Calculated properties

* Co6Fe3Al2In in Immm, under uniaxial strain of -2.25% in the [100] direction: r2SCAN net magnetization 1.28 μB/atom
* ZnAl4As4Se in R3m: r2SCAN compression modulus 73 GPa
* alpha-tantalum hemicarbide in P-3m1: r2SCAN Debye temperature from elastic constants 437.4 K
* selenium (Se) in C222_1, under uniaxial strain of +0.5% in the [100] direction: HSE06+D3(BJ) calculated Eg 1.63 eV; vs measured: unstrained Se (hexagonal (grey, metallic), P3121): band gap 1.79 eV (300 K)